Calculated properties

r²SCAN-D4//ωB97X-D3(BJ) run on electron-impact ion-pair formation from gas-phase SnClBr2 giving SnClBr⁺ and Br⁻ (remark: not checked against measurements) finished: thermochemical threshold at 0 K = 7.84 eV
RPBE//rev-vdW-DF2 run on MoHCp adsorbed on Mo(111) (remark: the same calculation in rev-vdW-DF2 missed its lab check) finished: formation energy relative to Mo(s), CH4(g) and H2(g) = 4.35 eV
r²SCAN-D4//ωB97X-D3(BJ) run on vapor-phase NiBr(NH2) splitting into neutral NiBr and NH2 fragments (remark: not checked against measurements) finished: BDE(0 K) = 3.36 eV
r²SCAN-D4//ωB97X-D3(BJ) run on the gas-phase dissociative electron attachment e⁻ + HfCl3(OAc) → HfCl3 + OAc⁻ (remark: not checked against measurements) finished: thermochemical threshold at 0 K = 2.48 eV
hybrid DFT (HSE06) run on O on S's site in free-standing monolayer MoS2 (2H) under 4% biaxial tension (remark: not checked against measurements) finished: formation energy in the neutral charge state with gas-phase O2 and α-S as references = -0.49 eV
DFT (r2SCAN) run on alpha-quartz SiO2 (P3221), As on Si's site next to B on Si's site, charge 0, C1 symmetry, local vibrational mode: the 3rd highest of 3, in a phonon gap (remark: its lab check passed, but had no case like this; the structure may be metastable in r2SCAN) finished: harmonic vibrational frequency shift on substituting ¹⁰B for the defect's ¹¹B = 13.7 cm⁻¹
rev-vdW-DF2//r²SCAN+rVV10 run on bulk solid phase of GaF3 (R-3c), etch reaction GaF3(s) + 3 CH3OH(g) → Ga(OCH3)3(g) + 3 HF(g) (remark: only r2SCAN+rVV10 has a lab check's verdict) finished: overall reaction energy, normalised to the number of atoms removed = 2.95 eV
B2GP-PLYP-D3(BJ)//ωB97X-D3(BJ) run on the gas-phase dissociative ionization e⁻ + SiI(NMe2)2 → SiI(NMe2) + NMe2⁺ + 2 e⁻ (remark: not checked against measurements; a ground state's spin is unsure; the ion is taken intact, though it has a lower isomer) finished: thermochemical threshold at 0 K = 10.87 eV
r²SCAN+rVV10 with PBEsol's Born charges and ε∞ run on rutile TiO2 with 2 Ti replaced by La and 1 oxygen vacancy in a supercell of 16 formula units, lowest arrangement found, stress-free, space group P1, the ideal rutile cell's axes a ≤ b, single domain at 0 K and fixed strain (remark: this method missed its lab check; the rutile cell is partly reconstructed; the rutile cell can't hold a distortion that may lower it; undoped rutile TiO2 comes out much too soft) finished: directionally averaged static relative permittivity εr = 62.9, a-axis static dielectric constant = 52.5, b-axis static dielectric constant = 62.7, total (ionic + electronic) dielectric constant in the c direction = 73.4
HSE06-D3(BJ)//r²SCAN+rVV10 run on chlorinated m-HfO2(-111) (2.3 terminal Cl/nm², 6.9 bridging Cl/nm²), bis(cyclopentadienyl)ruthenium adsorbed, 1.31 nm² cell (remark: not checked against measurements; includes the strain of a crowded layer) finished: molecular adsorption energy, E(surface + molecule) − E(surface) − E(molecule) = -0.61 eV
rev-vdW-DF2//r²SCAN+rVV10 run on clean (0001) facet of Ru, RuO4 adsorbed on a full inhibitor layer of butylamine (bound by BuNH2 → C4H10N* + ½ H2; 2.5 per nm²), 1.57 nm² cell (remark: not checked against measurements) finished: molecular adsorption energy, E(surface + molecule) − E(surface) − E(molecule) = -4.54 eV
PBEsol on HSE06 geometries run on monoclinic zirconium(IV) oxide (P21/c), Cu replacing Zr (Cu_Zr), charge -2, spin 1/2, about C1 symmetry, nucleus: Cu with 4 O at 1.91 to 2.10 Å, part of the defect and with the most spin (remark: transition-metal guests' couplings missed their lab check; much of the isotropic part may be the PAW potential's error; the orbital term is left out, and may be large) finished: A_iso(⁶³Cu) = -223 MHz
DFT (r2SCAN) run on alpha-Al2O3 (R-3c), Cl on O's site next to F on O's site, charge 0 finished: Q_O (Bader, single atom at r = 5.5 Å from the defect centre) = -1.68 e
PW6B95-D3(BJ)//ωB97X-D3(BJ) run on the product complex of the gas-phase reaction Hf(CH3O)3Cp + HOSiH2OSiH2OH → Hf(OSiH2OSiH2OH)(CH3O)3 + CpH, singlet; path: direct proton transfer from the second OH; second reactant: a molecular model of a pair of neighbouring silanols; surface modeled: silica (remark: not checked against measurements) finished: enthalpy change from the free reactants at 298 K = -77.3 kJ/mol
LAK ΔSCF on r²SCAN geometries run on a-InGaZnO4 at a low density of 4.75 g/cm³, In atom (with a share of the trapped electrons; neighbours O at 2.12, 2.17 and 2.63 Å; nearest metal Zn at 2.73 Å; 2.98 Å from the defect) at interstitial H (charge -1; as a hydroxyl; nearest metals In at 2.5 Å, Zn at 2.5 Å, In at 2.8 Å, Ga at 2.9 Å and In at 3.0 Å) (remark: not checked against measurements; a learned potential made the glass; metals trap two of the electrons, and in HSE06 such forms are almost never as stable as charge +1; without the cell's charged background, about 0.2 eV higher per unit of positive charge) finished: indium 3d core-level binding energy minus its mean value in the film without defects = -0.17 eV
B2GP-PLYP-D3(BJ)//ωB97X-D3(BJ) run on gas-phase dissociative electron attachment e⁻ + HfF3(NMe2) → HfF3⁻ + NMe2 (remark: not checked against measurements) finished: thermochemical threshold at 0 K = 2.96 eV
scalar-relativistic LDA run on isolated neutral Cr–Co diatomic system, lowest electronic state found, relative to the separate atoms (remark: not checked against measurements) finished: potential energy of interaction with the atoms 0.2 Å apart = 11762.8 eV, potential energy of interaction with the atoms 0.25 Å apart = 7124.7 eV, potential energy of interaction with the atoms 0.3 Å apart = 4566.4 eV, potential energy of interaction with the atoms 0.35 Å apart = 3089.6 eV, potential energy of interaction with the atoms 0.4 Å apart = 2188.0 eV, potential energy of interaction with the atoms 0.45 Å apart = 1561.4 eV
HISS run on diamond cubic Si (Fd-3m), vacancy of Si next to interstitial Cl, net spin 1 μB at charge +2 and 0 μB at charge +1 (remark: may be a broken-symmetry spin state; such values missed their lab check) finished: emission FWHM at 0 K for electron capture in charge state +2 = 0.09 eV, FWHM at 0 K of the luminescence from hole capture by a centre of charge +1 = 0.07 eV
DFT-PBEsol run on Ti-doped t-ZrO2 (P42/nmc, 6.25% Ti on cation sites), stress-free, one quasi-random Zr30Ti2O64 cell (remark: not checked against measurements) finished: calculated energy gap (counting any defect levels) = 3.41 eV
transition-state theory on r²SCAN+rVV10 run on a-Ta2O5 with an OH site density of 4.7 sites/nm², reaction O-[C3H9Si]* + Ru(EtCp)2 → O-Ru(EtCp)* + [C3H9Si]EtCp (Ru(EtCp)2 = bis(ethylcyclopentadienyl)ruthenium) at a full inhibitor layer of (dimethylamino)trimethylsilane (bound by SiMe3(NMe2) + H* → SiC3H9* + C2H7N; 3.9 per nm²), 1.27 nm² cell, gas at 10 Pa (remark: not checked against measurements; crowded by its periodic images; from a constrained structure, not a true saddle; one patch of a glass that a learned potential made; the slab has a lower form; with estimated vibrations) finished: Arrhenius activation energy at 250 °C, relative to the adsorbed state = 6.46 eV, log10(A / s⁻¹) for the reaction from the adsorbed state at 250 °C = 12.0, log k (base 10, k in s⁻¹) for the surface reaction from the adsorbed state at 250 °C = -50.2
harmonic transition-state theory on RPBE//rev-vdW-DF2 run on the reaction Co(Me-amd)2* → Co(CH3NC(CH3)NCH2)(Me-amd)* + H* on Co(0001), Me-amd: N,N'-dimethylacetamidinate (remark: the reactant is unbound in this method, so this means little) finished: log10(kf/s⁻¹) at 200 °C = 3.8, log10(kf/s⁻¹) at 300 °C = 5.4, log10(kf/s⁻¹) at 400 °C = 6.5
ωB97M-V//ωB97X-D3(BJ) run on gas-phase dissociative electron attachment e⁻ + RhMeCl → RhMe⁻ + Cl (remark: not checked against measurements) finished: thermochemical threshold at 0 K = 2.54 eV
hybrid DFT (HSE06) run on O vacancy near the interface of SiO2 on Si0.75Ge0.25(110) at the in-plane lattice constant of Si, 5.5 Å into the amorphous SiO2 from interface 2, at a site bonded to 2 Si (remark: one site in one model; one charge is only metastable; not converged with the cell's size; this method missed its lab check) finished: thermodynamic charge-state transition energy (+2/+1) from the valence band top of Si0.75Ge0.25 = -0.54 eV, E_CBM(Si0.75Ge0.25) − ε(+2/+1) = 1.43 eV, thermodynamic charge-state transition energy (+2/+1) measured from the valence band top of amorphous SiO2 = 3.32 eV, (+2/+1) charge transition level below the CBM of amorphous SiO2 = 4.15 eV, thermodynamic charge-state transition energy (+2/0) from the valence band top of Si0.75Ge0.25 = -1.11 eV, E_CBM(Si0.75Ge0.25) − ε(+2/0) = 2.01 eV
RPBE on r²SCAN geometries run on Ag_Ti in a-TiSi, mean over sites (remark: not checked against measurements; a learned potential made the glass; some hops differ from the host atom's; only 2 sites gave a value; sites were chosen for an easy hop of the host's atom) finished: Q − Q_self for the vacancy hop, with Ti as the self-diffusing atom (barrier difference less binding) = -0.69 eV